{"compound": "gaseous NbCl5(NHMe2)", "system": "name: pentachloro(dimethylamine)niobium", "method": "ωB97M-V//ωB97X-D3(BJ)", "Nb 4d share of the extra electron's orbital in the relaxed anion [%]": 69, "Cl 3p share of the extra electron's orbital in the relaxed anion [%]": 25, "share of the extra electron's orbital in the relaxed anion that lies outside the free atoms' occupied shells [%]": 6, "root-mean-square radius of the extra electron's orbital in the relaxed anion [Å]": 1.6}